Computed values

Cu adatom at a close-packed step on Cu(100) with Si at alternate step-edge sites by RPBE (remark: the same calculation in r2SCAN+rVV10 missed its lab check on barriers; the added element's arrangement is assumed) -> hopping barrier on the upper terrace 0.520 eV, hopping barrier along the step's foot 0.373 eV, barrier for descending the step by a hop, from its upper edge 0.448 eV, Ehrlich-Schwoebel barrier by a hop (descent saddle less terrace saddle) -0.111 eV, barrier for descending the step by exchange, from its upper edge 0.488 eV, Ehrlich-Schwoebel barrier by exchange (descent saddle less terrace saddle) -0.071 eV